Compound  Symmetry  Case  Theory  Remark  Energy relative to the Cmcm structure [meV/atom]
NaNbO3  R3c  -  MACE-MPA-0 (machine-learned potential)  -  -12.18
SSn  P6_3/mmc  -  PET-MAD-S 1.6 (machine-learned potential)  -  126.6
galena (PbS)  Fm-3m  -  vdW-DF2  -  -72.28
SnTe  P6_3/mmc  -  GGA-PBE  doubtful: it includes the strain energy of another functional's geometry  93.75
tetragonal SrZrO3  I4/mcm  -  LDA  doubtful: it includes the strain energy of another functional's geometry  3.15
AlCo2Fe  Cmmm  -  SCAN  doubtful: it includes the strain energy of another functional's geometry  13.42
MoO3-II  -  -  PET-OMAD-S (machine-learned potential)  doubtful: it includes the strain energy of another functional's geometry  -9.05
ITl  Fm-3m  -  LDA  doubtful: it includes the strain energy of another functional's geometry  15.65
tetragonal CaTiO3  I4/mcm  -  TPSS  doubtful: it includes the strain energy of another functional's geometry  5.88
clausthalite (PbSe)  -  started as rocksalt  GFN1-xTB (tight binding)  -  12.32
ferroelectric LiTaO3  R3c  -  GGA-PBE  doubtful: it includes the strain energy of another functional's geometry  -145.1
AgCl  F-43m  -  PW91  doubtful: it includes the strain energy of another functional's geometry  -53.76